Calculated properties

We ran SevenNet-l3i5 (machine-learned potential) on YLu2AlN4 [R3m] (remark: without LO-TO splitting) and found that its highest Γ-point phonon frequency is 636 cm⁻¹. When Zr4WC5 [R-3m] is calculated with GGA-PBE, the density of states N(E) averaged over approximately E$_{F}$ ± 0.2 eV is 0.240 states/eV per atom.